Q: What does transition-state theory on r2SCAN+rVV10 (no better than guessing on published processes) give for the initial uptake of MoCl5 after the inhibitor 3-hexyne (100 Pa; a full layer wherever it stays) on clean Cu(111) vs. amorphous SiO2 with 4.1 OH/nm² (10 Pa precursor partial pressure) (remark: this method missed its lab check on sticking probabilities; first steps on ideal surfaces, not a film's selectivity; one patch of a glass that a learned potential made; the limits are for a further step that takes 1 s or no time; the slab has a lower form; this approach missed its lab check on selectivity; uptake on Cu(111) is rough; uptake on SiO2 may be too low)?
A: The lower limit of log10 of the uptake rate on Cu(111) over that on SiO2 (400 °C) is 0.1, the lower limit of log10 of the uptake rate on Cu(111) over that on SiO2 (550 °C) is -2.3, the upper limit of log10 of the uptake rate on Cu(111) over that on SiO2 (400 °C) is 1.8 and the upper limit of log10 of the uptake rate on Cu(111) over that on SiO2 (550 °C) is 2.2.